Calculated properties

RPBE//r2SCAN+rVV10 predicts that the reaction N(surface) + 3 HF(g) → 3 F(surface) + NH3(g) on GaN(10-10) with one F on each top Ga and one H on each top N, after 4.1 N per nm² are each replaced by 3 F (0.99 nm² cell) (remark: not checked against measurements) has a mean energy of reaction for building up this coverage from zero of -0.73 eV and an average reaction energy from 3.0 per nm² to this coverage of -1.01 eV.
PBEsol ΔSCF on r2SCAN+rVV10 geometries predicts that a Br atom (bonded to Ti, and to Al of the surface; Br-Ti 2.63 Å, Br-surface Al 2.41 Å) of intact adsorbed TiBr4 on bare α-Al2O3(0001) (coverage 0.73 per nm²) (remark: not checked against measurements; partly dissociated, with a bond stretched by over 18%) has an EB(Br 3d5/2) − EB(Br 3d5/2, Br bonded to Ti in TiBr4 gas) of -1.13 eV.
LAK on r2SCAN geometries gives an O atom (bonded to 1 In, 1 Ga and 1 Zn; 3.33 Å from the defect) at an O vacancy with one H 2.7 Å away (charge -1; as H on metal; the missing O was bonded to 1 In and 2 Zn; the metals nearest to the vacant site are Zn at 1.2 Å, Zn at 1.8 Å, In at 2.3 Å, Ga at 2.9 Å and Ga at 2.9 Å) in amorphous InGaZnO4 (remark: such values missed their lab check; a learned potential made the glass; metals trap two of the electrons, and in HSE06 such forms are almost never as stable as charge +1) a ¹⁷O QCC (C_Q) of 4.47 MHz.
r²SCAN gives a Ca_Ge center in quartz-type germanium dioxide (remark: this charge state isn't settled) a nearest-neighbour Ca–O distance, charge state -1 of 2.28 Å, a displacement of Ca from the lattice site in charge state -1 of 1.11 Å, a nearest-neighbour Ca–O distance, charge state -2 of 2.21 Å and a displacement of Ca from the lattice site in charge state -2 of 0.17 Å.
DD-PBE0 on HSE06 geometries predicts that a nearest-neighbor Mg_Si–Mg_Si pair in 4H-silicon carbide (4H polytype, charge -1, spin 3/2, on the hexagonal site of Si and the quasi-cubic site of Si, about C1 symmetry, nucleus: C with 3 Si at 1.82 to 1.84 Å and 1 Mg at 2.09 Å, 3.24 Å from the atom with the most spin) has an A_iso(¹³C) of 8.07 MHz, an axial component b of the carbon-13 hyperfine tensor (A∥ = a + 2b) of 3.92 MHz and a Voronoi spin population of the atom of 0.132 electrons.
optB86b-vdW gives a vertically stacked bilayer of SnSSe over SnS2 (SnSSe ordered Se-Sn-S from below) in AbC CbA stacking (sites lettered from the bottom, anions in capitals, strained to a common lattice) (remark: not checked against measurements) an electrostatic potential step Δφ across the slab (vacuum above minus below) of -354.9 mV.
LC-ωPBE-D3(BJ)/SMD//B3LYP-D4 predicts that the aqueous cleavage of the Si-O bond of Si(OSiH3)F2-OSiH3 (a cluster model of SiO2) by water (4 further explicit waters, in pure water, associative path) (remark: this method missed its lab check) has an overall free-energy barrier ΔG‡ (25 °C, largest climb from the reactants or any earlier minimum) of 50.2 kJ/mol and a log10(k_Eyring/s⁻¹) per bond at 25 °C in pure water of 4.0.
HSE06 predicts that F on S's site in free-standing monolayer WS2 (2H) under 2% biaxial compression has a maximum stable charge state of 1 e and a most negative thermodynamically stable charge of -1 e.
ωB97M-V/C-PCM//B3LYP-D4 predicts that the aqueous cleavage of the Si-C bond of Si(CH3)(OH)2-CH3 (a cluster model of a low-k organosilicate) by F⁻ (3 further explicit waters, etchant at 1 mol/L, associative path) (remark: this method missed its lab check; the change with temperature is unreliable) has a log10 of the reaction rate per bond in 1/s from the Eyring equation at 80 °C with 1 M etchant of -12.4.
r2SCAN on HSE06 geometries gives a Ru_Zr center in monoclinic zirconia in P2_1/c (charge 0, spin 1, about C1 symmetry, nucleus: O with 1 Ru at 2.06 Å and 3 Zr at 2.18 to 2.31 Å, 2.06 Å from the atom with the most spin) a ¹⁷O NQCC of -2.70 MHz and a Voronoi spin population of the atom of 0.082 electrons.
RPBE gives an ordered alloy with Se on 1 of 16 Ge sites in Ge in Fd-3m (neutral Ge15Se cell of symmetry F-43m, in tension along [111], other stresses relaxed) a true stress at 15% elongation of 7.52 GPa, a true stress at 17.5% elongation of 7.54 GPa, a true stress at 18.2% elongation of 7.58 GPa, a true stress at 18.8% elongation of 7.57 GPa, a true stress at 19.4% elongation of 7.36 GPa and a true stress at 20% elongation of 7.15 GPa.
HSE06 predicts that an O vacancy with added F near the interface of amorphous Al2O3 on β-Ga2O3(-201) (5.0 Å into the amorphous Al2O3 from interface 1) (remark: one site in one model; a lower structure may be missing; not checked against measurements) has a passivation reaction energy (negative if exothermic) exchanging atoms with F2 molecules (Fermi level at mid-gap of β-Ga2O3) of -3.36 eV and a passivation reaction energy (negative if exothermic) from HF, releasing 1/2 H2 (Fermi level at mid-gap of β-Ga2O3) of -0.46 eV.
r2SCAN+rVV10//rev-vdW-DF2 predicts that the reaction SiCH3* → CH3* + Si* on Ni/Si-terminated NiSi(010) (axes b < a < c) (remark: not checked against measurements) has a ΔEr (each adsorbed species calculated separately) of -0.09 eV.
GGA-PBEsol gives antipolar orthorhombic (Pbca) HfO2 with Y on 12.5% of the cation sites and compensating vacancies on 3.12% of the O sites (clamped to the polar phase's (001) plane at 0% biaxial strain, in its own lowest orientation, one quasi-random Hf28Y4O62 cell) (remark: not checked against measurements) a relative energy (polar Pca2_1 film = 0) of -2.3 meV per formula unit.
r2SCAN+rVV10 gives the reaction Y(OCH3)* + F* + Si(CH3)3(OCH3)(g) → Y(OCH3)2* + SiF(CH3)3(g) at a top Y atom (originally bonded to 8 F) on YF3(010) facet (1.66 nm² cell) (remark: not checked against measurements) an energy change on ligand uptake of -0.03 eV.
rev-vdW-DF2//r2SCAN+rVV10 gives the reaction Zr* + 4 F* + Si(CH3)3(OCH3)(g) → Zr vacancy + ZrF3(OCH3)(g) + SiF(CH3)3(g) at a top Zr atom (originally bonded to 6 F; already out on the surface, 6.4 Å from its lattice site) on F-terminated m-ZrO2(-111) (18.0 F nm⁻²) (in a rebuilt form of the surface, 1.33 nm² cell) (remark: r2SCAN+rVV10 missed its lab check on which materials etch; the surface has many rebuilt forms, and lower ones may exist; the surface is metastable, as it has a lower form) an overall reaction energy, normalized per atom removed of 1.85 eV.